Calculated properties

Q: What does HSE06 on r2SCAN+rVV10 geometries give for a freestanding HfO2 membrane with (101) faces and 4 cation layers, derived from the polar oIII polymorph (Pca2_1) (polar axis c, with 1 × (F⁻ added on the positive face and O replaced by F on the negative face) per 36 Å² cell) (remark: this method missed its lab check; the k-mesh can miss a band edge)?
A: The bulk-referenced IP on the positive side of the polarization is 8.04 eV and the bulk-referenced ionization potential of the negatively polarized surface is 8.75 eV.

Q: What does r2SCAN+rVV10 give for a free-standing (112) film of 8 cation layers cut from tetragonal (P42/nmc) ZrO2 (indexed on a 3.6 × 3.6 × 5.2 Å cell, in-plane lattice relaxed, with areas as cut, bare) (remark: not checked against measurements; the film left that phase as it relaxed, and what it became depends on the search; the k-mesh can miss a band edge)?
A: The mean ionization potential (IP) of the top and bottom surfaces is 6.91 eV, the average electron affinity (EA) of the top and bottom surfaces is 2.93 eV and the calculated bandgap (counting any surface states) is 3.98 eV.

Q: What does HSE06 on r2SCAN+rVV10 geometries give for a freestanding Hf0.5Zr0.5O2 membrane with (011) faces and 8 cation layers, derived from the polar oIII polymorph (Pca2_1) (polar axis c, Hf and Zr in alternate planes, with 1 × (3 O replaced by 2 N) on each face per 37 Å² cell) (remark: this method missed its lab check; the k-mesh can miss a band edge)?
A: The bulk-referenced IP on the positive side of the polarization is 7.09 eV and the bulk-referenced ionization potential of the negatively polarized surface is 7.72 eV.